Computed values

Compound & Symmetry & System & Method & Remark & Result \\
\hline
trigonal lutetium oxyselenide (Lu2O2Se) & P-3m1, no. 164 & (11-20) slab, 7.4 Å thin film & HSE06 & - & mean distance to the nearest neighbour 2.284 Å; distance between the film's outermost nuclei 6.105 Å; shortest distance between two atoms 2.124 Å \\
cubic CoIrGe2 & Fm-3m, no. 225 & (110) slab, 8.5 Å thin film & SCAN+rVV10 & - & net magnetic moment 0.37 μB/atom \\
triclinic Li4H16AsP3C4O12 & P1, no. 1 & - & SCAN+rVV10 & doubtful: it includes the strain energy of another functional's geometry & formation energy -1.31 eV/atom \\
Sr2CaPt7Si2 & C2/m & - & PBEsol & - & density of states within about 0.4 eV of the Fermi level 0.354 states/eV per atom \\
monoclinic Sn4S5SeTe2 & Pm, no. 6 & Br(S) (site 5 of 5), 1/10 substitution & vdW-DF2 & - & density of states within about 0.4 eV of the Fermi level 0.279 states/eV per atom \\
MnFe2Pt2Ni5 & P4/mmm & Cu substituting for Ni (next to 4 Fe, 4 Ni and 4 Pt), 10% Cu & r2SCAN & - & density of states within about 0.4 eV of the Fermi level 0.884 states/eV per atom; spin polarisation near the Fermi level -46.51 %; net spin moment of the cell 26.13 μB; largest spin moment on one atom 3.635 μB \\
tetragonal Al2Co3W & P4/mmm, no. 123 & (110) slab, 3.9 Å thin film & r2SCAN & - & mean distance to the nearest neighbour 2.449 Å; distance between the film's outermost nuclei 2.273 Å; shortest distance between two atoms 2.394 Å \\
orthorhombic Pb3Sr5F & Fmmm, no. 69 & In(Pb) (9-fold site), 1/12 substitution & PET-OMAD-S (machine-learned potential) & - & substitution energy 0.49 eV \\